Computed values

Q: What does r²SCAN give for Ba₃Au (space group Cmcm)?
A: The a is 4.408 Å, the length of lattice vector b is 15.12 Å and the lattice constant c is 11.80 Å.

Task: estimate the r²SCAN result for In_{Ga} (6-fold site) in BaIr₂Ga₃ (space group Cmcm) (1/12 substitution).
Answer: a 10.79 Å, length of lattice vector b 7.777 Å, lattice constant c 5.706 Å, ⟨d⟩ from the doped site to its 6 NNs 2.705 Å and per-atom volume change ΔV/V0 1.806 %

Task: estimate the r²SCAN result for Be_{Pt} in MoPt2-type WPt₂ (1/18 substitution).
Answer: a 2.759 Å, length of lattice vector b 3.961 Å, lattice constant c 8.250 Å, ⟨d⟩ from the doped site to its 12 NNs 2.741 Å and per-atom volume change ΔV/V0 -0.920 %

Q: What does r²SCAN give for Ca₂ZrPt₃Ge₄ (space group P4̄m2)?
A: The a is 4.207 Å and the lattice constant c is 11.12 Å.

Task: estimate the GGA-PBEsol result for MnFePd₃Ni₃ (space group P4mm).
Answer: a 3.723 Å and lattice constant c 7.216 Å

Task: estimate the r²SCAN result for SrMnSi (space group P4/nmm).
Answer: a 3.972 Å, lattice constant c 9.384 Å, ρ 3.828 g/cm3, average nearest-neighbor distance ⟨dNN⟩ 2.665 Å and Mn–neighbour distance averaged over the 4 closest atoms 2.397 Å

Q: What does rVV10 give for Ti_{Se} (site 3 of 3) in ZrSe₃ (space group P2₁/m) (1/24 substitution)?
A: The a is 5.516 Å, the length of lattice vector b is 3.752 Å, the lattice constant c is 9.525 Å, the ⟨d⟩ from the doped site to its 4 NNs is 2.606 Å and the per-atom volume change ΔV/V0 is -1.444 %.

Task: estimate the r²SCAN result for K2NaBi (space group P63/mmc).
Answer: a 5.717 Å, lattice constant c 11.18 Å, ρ 3.254 g/cm3, average nearest-neighbor distance ⟨dNN⟩ 3.487 Å and shortest interatomic distance 3.301 Å

Task: estimate the GGA-PBEsol result for CoPtNi₂Al₄ (space group I4/mmm).
Answer: a 5.878 Å and lattice constant c 5.742 Å

Q: What does r²SCAN give for ScTaRuIr (space group F-43m)?
A: The a is 6.360 Å.

Task: estimate the r²SCAN result for CaYPt2 (space group P4/mmm).
Answer: a 3.469 Å, lattice constant c 7.020 Å, ρ 10.21 g/cm3, average nearest-neighbor distance ⟨dNN⟩ 2.983 Å and shortest interatomic distance 2.948 Å

Q: What does r²SCAN give for Ta_{Nb} in Ti₂NbMo₅ (space group I4/mmm) (1/4 substitution)?
A: The a is 6.335 Å, the lattice constant c is 6.322 Å, the ⟨d⟩ from the doped site to its 8 NNs is 2.747 Å and the per-atom volume change ΔV/V0 is 0.013 %.

Task: estimate the r²SCAN result for Bi_{Te} in Ca₂TeF₂ (space group I4/mmm) (1/5 substitution).
Answer: a 3.945 Å, lattice constant c 12.66 Å, ⟨d⟩ from the doped site to its 20 NNs 3.638 Å and per-atom volume change ΔV/V0 1.038 %

Q: What does r²SCAN give for Cu_{Zn} in SrIrZnO₅ (space group C2/c) (1/4 substitution)?
A: The a is 6.517 Å, the length of lattice vector b is 9.400 Å, the lattice constant c is 7.256 Å, the ⟨d⟩ from the doped site to its 4 NNs is 1.908 Å and the per-atom volume change ΔV/V0 is -1.452 %.

Task: estimate the r²SCAN result for Rh₂Co (space group P3̄m1).
Answer: a 2.652 Å, lattice constant c 12.76 Å, ρ 11.31 g/cm3, average nearest-neighbor distance ⟨dNN⟩ 2.567 Å and shortest interatomic distance 2.471 Å

Task: estimate the GGA-PBEsol result for Pt_{Ni} (4-fold site) in Y₂IrNi₃Ga₄ (space group C222) (1/9 substitution).
Answer: a 5.717 Å, length of lattice vector b 5.733 Å, lattice constant c 9.904 Å, ⟨d⟩ from the doped site to its 4 NNs 2.530 Å and per-atom volume change ΔV/V0 0.998 %